First-principles data

[RPBE//rev-vdW-DF2] the reaction Ru(cyclo[C(CHCH3)CHCHCHCH])(EtCp)* → Ru(EtCp)* + cyclo[C(CHCH3)CHCHCHCH]* on Ru(0001): activation barrier from the adsorbed reactant = 0.18 eV
[RPBE//rev-vdW-DF2] reaction Al(N(CH3)2)(CH3)* → Al(N(CH3)2)* + CH3* on Mo(110): activation barrier from the adsorbed reactant = 0.85 eV
[r2SCAN+rVV10//rev-vdW-DF2] NH3* → NH2* + H* on Ir(111) at a MeCp precoverage of 1.9 nm⁻², 1.61 nm² surface supercell (remark: the same calculation in rev-vdW-DF2 missed its lab check on clean surfaces' barriers): activation barrier from the adsorbed reactant = 1.09 eV, reverse activation barrier from the separately adsorbed products = 0.96 eV
[RPBE//rev-vdW-DF2] dissociation of adsorbed CN into C and N adatoms on the Al-terminated Al3Ta(110) surface: activation barrier from the adsorbed reactant = 1.58 eV
[r2SCAN+rVV10//rev-vdW-DF2] the reaction SiCl2N(C(CH3)(NCH(CH3)2))(CH(CH3)2)* → SiClN(C(CH3)(NCH(CH3)2))(CH(CH3)2)* + Cl* on Co/Si-terminated CoSi2(110) (remark: the same calculation in rev-vdW-DF2 missed its lab check; the saddle has no imaginary mode on a rigid slab): activation barrier from the adsorbed reactant = 0.37 eV
[rev-vdW-DF2] Rh(CH2CHCH2)3* → Rh(CH2CHCH2)2(CH2CHCH)* + H* on Rh(111) precovered with 3.2 CH2CHCH2/nm², 1.57 nm² surface supercell (remark: this method missed its lab check on clean surfaces' barriers): activation barrier from the adsorbed reactant = 0.95 eV, energy of the transition state relative to the gas-phase reactant = 0.51 eV
[rev-vdW-DF2] hydrogen transfer to the surface (CH3CCHCCH3* → CH3CCHCCH2* + H*) on θ-CuAl2(001) with Al termination and an initial O adatom density of 10.9 nm⁻², 1.46 nm² surface supercell (remark: this method missed its lab check on clean surfaces' barriers; the surface itself rearranges; the layer has a lower arrangement that the search missed; the barrier may be too high, as the path starts above the reactants' lowest state; the layer rearranges into a higher form than its reference, and a lower one may exist; may include a further rebuilding of the surface): activation barrier from the adsorbed reactant = 1.82 eV
[RPBE//rev-vdW-DF2] the reaction AlH(iPr-amd)* → Al(iPr-amd)* + H* on Al/Co-terminated CoAl(110), iPr-amd: N,N'-diisopropylacetamidinate (remark: the program warned about an electronic state): activation barrier from the adsorbed reactant = 0.05 eV
[RPBE//rev-vdW-DF2] MoOCl4* → MoOCl3* + Cl* on the Si-terminated (10-11) surface of hexagonal MoSi2 (remark: it probably has a faster way to split): activation barrier from the adsorbed reactant = 0.10 eV, energy of the transition state relative to the gas-phase reactant = -1.28 eV
[r2SCAN+rVV10//rev-vdW-DF2] the reaction CH3O* → CH3* + O* on Ni(111) (remark: the same calculation in rev-vdW-DF2 missed its lab check): activation barrier from the adsorbed reactant = 1.55 eV
[rev-vdW-DF2] elementary step SiFN(CH3)2* → SiN(CH3)2* + F* over the silicon-terminated (021) facet of C49-phase TiSi2 (axis convention a < c < b) (remark: this method missed its lab check): activation barrier from the adsorbed reactant = 0.86 eV
[optB88-vdW//rev-vdW-DF2] the reaction (Cp)* → cyclo[CCHCHCHCH]* + H* on Al/Rh-terminated RhAl(110) (remark: the same calculation in rev-vdW-DF2 missed its lab check): activation barrier from the adsorbed reactant = 1.00 eV